Calculations on a (010)-oriented Na3PN2O6 surface [#44] (5.2 Å thick film) with r2SCAN yield an ionization potential (IP) of 5.4 eV.